| Formula | Space group | Theory | Remark | aa component of the lattice thermal conductivity tensor at 300 K (BTE with r2SCAN force constants) [W/m-K] | r2SCAN lattice thermal conductivity κ_L in the b direction at 300 K from the phonon Boltzmann equation [W/m-K] | c-axis κ_lat at 300 K from first-principles Boltzmann transport (r²SCAN) [W/m-K] | Tr(κ_L)/3 of the isotopically pure material at 300 K (BTE, r2SCAN functional) [W/m-K] | Lattice thermal conductivity along the most conductive direction at 300 K (BTE, r2SCAN) [W/m-K] |
|---|---|---|---|---|---|---|---|---|
| FeLa3O6 | Cmc2_1, No. 36 | DFT (r2SCAN) | without scattering by spins | 2.93 | 2.47 | 3.98 | 3.13 | 3.98 |
| CdHg2Se3 | Cc, No. 9 | DFT (r2SCAN) | without scattering by electrons | 0.50 | 0.44 | 0.50 | 0.48 | 0.50 |